1. AgCuZnSiS4 (I-4): hybrid DFT (HSE06) heat of formation -0.62 eV/atom